Computed values

DFT-r2SCAN gives LaCe3Y2N6 [C2/m] a volume per atom of 16.1 Å3/atom.
r2SCAN+rVV10 predicts that RbGeBr3 [Pna21] has a theoretical direct gap E_g^dir of 2.12 eV.
r2SCAN+rVV10 gives HfThSr₂P₄ [P2/m, monoclinic] a magnitude of the Hf quadrupole coupling constant of 443 MHz and a highest Hf NQR frequency of 94.7 MHz.
DFT-r2SCAN gives ordered Ta₀.₅Nb₀.₅ON [C2/m, monoclinic] an average Bader charge of Ta of 2.91 e, an average Bader charge of Nb of 2.62 e, an average Bader charge of O of -1.22 e and an average Bader charge of N of -1.54 e.
DFT-r2SCAN gives CuRh₄Ti₃ [P4/mmm, tetragonal] an unscreened plasma energy of the conduction electrons of 3.50 eV, a minimum unscreened plasma energy over polarizations of 3.09 eV, a first (lowest) plasmon energy of 10.73 eV, an α_s (opaque sample) of 43 %, a T_lum (film thickness 10 nm) of 17 % and a spectral width of the hyperbolic regime of 0.00 eV.
DFT-r2SCAN gives Pt₂RhYSi₂ [P3̄m1, trigonal] a heat of formation of -1.08 eV per atom.
DFT-r2SCAN predicts that MgAg14Al [Amm2] has an Ag 4d electron count per atom (filled states) of 9.9, a centre of gravity of the occupied Ag 4d states with respect to the Fermi energy of -4.91 eV, an Al 3p electron count per atom (filled states) of 2.9 and a centre of gravity of the occupied Al 3p states with respect to the Fermi energy of -3.25 eV.
DFT-r2SCAN gives NiV₃ [Pm3̄n, cubic] a shear modulus of elasticity of 105 GPa, an elastic modulus of 268 GPa, a Poisson's ratio of 0.28, a crystallographic density D_x of 7.03 g/cm3, a hydrostatic bulk modulus of 202 GPa and a universal anisotropy index A^U of 0.34.
DFT-r2SCAN gives FeTm₃Si₃ [C2/m, monoclinic] a Tm 5d partial density of states at the Fermi level per eV per Tm atom of 0.58, a Fe 3d partial density of states at the Fermi level per eV per Fe atom of 0.72 and a Si 3p partial density of states at the Fermi level per eV per Si atom of 0.16.
DFT-r2SCAN gives Sc2MgHfRh4 [R-3m] an unscreened plasma energy of the conduction electrons of 3.85 eV, a minimum unscreened plasma energy over polarizations of 3.70 eV, a first (lowest) plasmon energy of 12.34 eV, a −ε_1/ε_2 at 633 nm of 0.42, an α_s (opaque sample) of 42 % and a T_lum (film thickness 10 nm) of 42 %.
DFT-r2SCAN predicts that Rb2CrTe3O12 [R-3m] has a total magnetic moment per atom of 0.00 μB/atom.
DFT-r2SCAN predicts that Pt₅RhW₂ [Amm2, orthorhombic] has a plasma energy ħω_p of 3.81 eV, a Fermi velocity v_F (rms) of 5.03 ×10⁵ m/s, a product of resistivity and mean free path of 18.3 ×10⁻¹⁶ Ω m², a minimum plasma energy ħω_p of 2.42 eV, a maximum Drude plasma frequency of 4.36 eV and a resistivity × MFP along the best axis of 14.0 ×10⁻¹⁶ Ω m².
r2SCAN+rVV10 gives ThSr₃S₇ [Imm2, orthorhombic] a hull distance of 13 meV atom⁻¹, an energy of cohesion of 5.06 eV per atom, a crystallographic density D_x of 4.25 g/cm3 and a DFT+SOC formation energy of -1.993 eV per atom.
DFT-HSE06 gives OsNa₂Cl₆ [R3̄, rhombohedral] a theoretical direct gap E_g^dir of 1.66 eV.
DFT-r2SCAN gives GaRh₄La₂P₃ [P4̄m2, tetragonal] a spectral width of the hyperbolic regime of 0.00 eV and a ⟨ε_2^inter⟩ (800–2500 nm) of 30.
DFT-r2SCAN predicts that Ag4Zn [I4/mmm] has a reflectivity (450 nm) of 86 %, a reflectivity (550 nm) of 93 %, a reflectivity (633 nm) of 93 % and a reflectivity (650 nm) of 93 %.